First-principles data

With HSE06 on r²SCAN geometries, we obtain for an O atom (bonded to 2 Ga and 1 Zn; 2.68 Å from the defect) at interstitial H (charge -1; as H on metal; nearest metals Ga at 1.6 Å, Zn at 1.7 Å, Zn at 2.7 Å, Ga at 2.7 Å and Ga at 3.2 Å) in amorphous GaZnO_x (Ga/Zn = 1/1) (remark: such values missed their lab check; a learned potential made the glass; usually not the lowest form at this charge; includes a lasting rearrangement of the glass) a quadrupole coupling C_Q of ¹⁷O of 5.77 MHz.
With r2SCAN, we obtain for an O atom (bonded to 4 In; 3.47 Å from the defect) at two interstitial H from a split H2 (charge 0; as one H on metal and a hydroxyl; the metals nearest to either H are In at 1.7 Å, Zn at 2.5 Å, Ga at 2.6 Å, In at 2.6 Å and Ga at 3.0 Å) in amorphous InGaZnO_x (In/Ga/Zn molar ratio 2/1/1) (remark: such values missed their lab check; a learned potential made the glass; the structure isn't a minimum in HSE06; the sign means little, as η is near 1) a quadrupole coupling C_Q of ¹⁷O of 2.51 MHz and a field-gradient asymmetry η of 0.98.
With r2SCAN, we obtain for an O atom (bonded to 3 Ga; 3.63 Å from the defect) at an O vacancy holding one H (charge +1; as H on metal; the missing O was bonded to 2 Ga; nearest metals Ga at 1.8 Å, Ga at 2.4 Å, Zn at 2.7 Å, Ga at 2.9 Å and Zn at 3.0 Å) in amorphous InGaZnO_x (In/Ga/Zn molar ratio 1/4/1) (remark: such values missed their lab check; a learned potential made the glass) a quadrupole coupling C_Q of ¹⁷O of 3.54 MHz and a field-gradient asymmetry η of 0.55.
Calculations on an O atom (neighbours Zn at 1.93 Å (which has 3 O), In at 2.03 Å (5 O), In at 2.11 Å (5 O); 3.52 Å from the defect) at an O vacancy holding one H (charge +1; as H on metal; the missing O was bonded to 3 In and 1 Zn; nearest metals In at 2.2 Å, In at 2.3 Å, Zn at 2.7 Å, In at 2.7 Å and Zn at 3.6 Å) in amorphous InGaZnO_x (In/Ga/Zn molar ratio 10/1/1) with LAK on r²SCAN geometries (remark: such values missed their lab check; a learned potential made the glass) yield a quadrupole coupling C_Q of ¹⁷O of 4.02 MHz and a field-gradient asymmetry η of 0.53.
With HSE06 on r²SCAN geometries, we obtain for an O atom (bonded to 2 In and 2 Ga; 3.50 Å from the defect) at an O vacancy (charge +2; the missing O was bonded to 3 In; nearest metals In at 2.5 Å, In at 2.6 Å, In at 2.9 Å, Ga at 3.1 Å and In at 3.2 Å) in amorphous InGaO_x (In/Ga = 3/1) (remark: such values missed their lab check; a learned potential made the glass; includes a lasting rearrangement of the glass) a quadrupole coupling C_Q of ¹⁷O of 2.28 MHz.
Calculations on an O atom (bonded to 4 In; 3.52 Å from the defect) at an O vacancy with one H 4.0 Å away (charge -1; as H on metal; the missing O was bonded to 4 In; the metals nearest to the vacant site are In at 1.7 Å, In at 1.9 Å, In at 2.0 Å, Zn at 3.7 Å and Ga at 3.8 Å) in amorphous InGaZnO_x (In/Ga/Zn molar ratio 4/1/1) with HSE06 on r²SCAN geometries (remark: such values missed their lab check; a learned potential made the glass; metals trap two of the electrons, and in HSE06 such forms are almost never as stable as charge +1) yield a quadrupole coupling C_Q of ¹⁷O of 2.69 MHz.
With LAK on r²SCAN geometries, we obtain for an O atom (bonded to 3 In and 1 Zn; 3.35 Å from the defect) at an O vacancy holding one H (charge -1; as H on metal; the missing O was bonded to 2 In and 2 Zn; nearest metals Zn at 1.9 Å, In at 1.9 Å, Zn at 2.1 Å, In at 2.4 Å and Zn at 2.7 Å) in amorphous InZnO_x (In/Zn = 1/3) (remark: such values missed their lab check; a learned potential made the glass; it may ionize in a larger cell; metals trap two of the electrons, and in HSE06 such forms are almost never as stable as charge +1; the sign means little, as η is near 1) a quadrupole coupling C_Q of ¹⁷O of -3.42 MHz.
Calculations on an O atom (bonded to 3 Ga at 1.84 to 1.96 Å) in amorphous GaZnO_x (Ga/Zn = 1/2) (melt-quench model no. 4, without defects) with HSE06 on r²SCAN geometries (remark: such values missed their lab check; a learned potential made the glass) yield a quadrupole coupling C_Q of ¹⁷O of 4.11 MHz.
Calculations on an O atom (bonded to 1 In, 1 Ga and 2 Zn; 3.62 Å from the defect) at an O vacancy holding one H (charge -1; as H on metal; the missing O was bonded to 2 Ga and 1 Zn; nearest metals Ga at 1.4 Å, Ga at 2.1 Å, Zn at 2.6 Å, Ga at 2.9 Å and Ga at 3.1 Å) in amorphous InGaZnO_x (In/Ga/Zn molar ratio 1/2/1) with LAK on r²SCAN geometries (remark: such values missed their lab check; a learned potential made the glass; it may ionize in a larger cell; metals trap two of the electrons, and in HSE06 such forms are almost never as stable as charge +1; the sign means little, as η is near 1) yield a quadrupole coupling C_Q of ¹⁷O of 2.12 MHz.
With r2SCAN, we obtain for an O atom (of a hydroxyl; neighbours Zn at 2.01 Å (which has 4 O), Zn at 2.11 Å (4 O), In at 2.21 Å (6 O); H at 0.975 Å; 0.98 Å from the defect) at interstitial H (charge -1; as a hydroxyl; nearest metals In at 2.4 Å, Zn at 2.5 Å, Zn at 2.5 Å, In at 2.6 Å and Zn at 3.4 Å) in amorphous InZnO_x (In/Zn = 1/2) (remark: such values missed their lab check; a learned potential made the glass; it may ionize in a larger cell; metals trap two of the electrons, and in HSE06 such forms are almost never as stable as charge +1) a quadrupole coupling C_Q of ¹⁷O of -5.78 MHz and a field-gradient asymmetry η of 0.23.
With HSE06 on r²SCAN geometries, we obtain for an O atom (bonded to 3 Ga; 3.95 Å from the defect) at interstitial H (charge +1; as a hydroxyl; nearest metals Zn at 2.3 Å, Ga at 2.4 Å, Zn at 2.5 Å, Ga at 2.7 Å and Ga at 3.2 Å) in amorphous GaZnO_x (Ga/Zn = 2/1) (remark: such values missed their lab check; a learned potential made the glass; includes a lasting rearrangement of the glass) a quadrupole coupling C_Q of ¹⁷O of 6.69 MHz.
Calculations on an O atom (bonded to 2 Ga and 1 Zn; 3.11 Å from the defect) at an O vacancy (charge +2; the missing O was bonded to 3 Ga; nearest metals Ga at 1.8 Å, Ga at 1.9 Å, Ga at 2.6 Å, Ga at 3.2 Å and Ga at 3.3 Å) in amorphous GaZnO_x (Ga/Zn = 5/1) with HSE06 on r²SCAN geometries (remark: such values missed their lab check; a learned potential made the glass; includes a lasting rearrangement of the glass) yield a quadrupole coupling C_Q of ¹⁷O of 5.36 MHz.